compound & system & functional & remark & E$_{em}$^vert (h⁺ capture, initial q = 0) [eV] \\
\hline
m-HfO$_{2}$ & sulfur substituting for oxygen paired with interstitial hydrogen, O site with Hf coordination number 3 and average bond distance 2.08 Å, supercell moment 0 μB for charge +1, 1 μB for charge 0 & DD-r²SCAN & one charge is never the lowest (negative U); the host also self-traps holes; such values missed their lab check & 4.81 \\